First-principles data

According to HSE06 on r²SCAN geometries, a Zn atom (bonded to 4 O at 1.96 to 2.07 Å) in amorphous In-Ga-Zn oxide (In:Ga:Zn = 1:3:6) (defect-free, quenched sample 6) (remark: such values missed their lab check; a learned potential made the glass; the sign means little, as η is near 1) has a C_Q(⁶⁷Zn) of -17.1 MHz.
At the r²SCAN+rVV10 on rescaled r²SCAN geometries level, iodine trapped by the rhodium vacancy in orthorhombic RhSi [No. 62] (I coordination: 5 Rh + 5 Si, one Si shifted from Si site to Rh site, includes vacancy creation, reference states: gaseous I2 for I, pure element for removed Rh) (remark: not checked against measurements) shows an energy of solution ΔE_sol (ZPE not included) of 6.00 eV and a zero-point-corrected dissolution energy (zero-point term from r²SCAN) of 6.02 eV.
According to optB88-vdW//rev-vdW-DF2, the reaction CpH* → (Cp)* + H* on Al/Cu-terminated η2-CuAl(001) (axes b < c < a) (remark: the same calculation in rev-vdW-DF2 missed its lab check) has an energy barrier for the surface reaction from the adsorbed initial state of 0.84 eV and an apparent activation barrier, referenced to the gas-phase reactant of -0.89 eV.
At the DLPNO-CCSD(T)/CBS//B3LYP-D4 plus ωB97M-V/SMD solvation level, the wet-etch step in which HF in water breaks the Al-P bond of the AlP cluster model Al(OH)2(H2O)-PH2 (3 extra explicit H2O, [etchant] = 1 M, incoming ligand coordinates to the metal first) (remark: this method missed its lab check; includes the metal's uptake of water; the metal may hold too few waters) shows a Gibbs free energy of the reactant complex relative to the separated reactants at 25 °C of -11.6 kJ/mol, a Gibbs free energy of the first transition state (Al-F bond formation and 3 H transfers) relative to the separated reactants at 25 °C of 23.3 kJ/mol, a Gibbs free energy of the first intermediate (bond intact, new non-water ligand on the metal) relative to the separated reactants at 25 °C of -51.9 kJ/mol, a Gibbs free energy of the second transition state (H transfer) relative to the separated reactants at 25 °C of -4.0 kJ/mol, a ΔG(separated reactants → Int2) at 25 °C, with the bond still intact and a new ligand other than water on the metal of -101.1 kJ/mol and a ΔG(separated reactants → product complex) at 25 °C of -124.3 kJ/mol.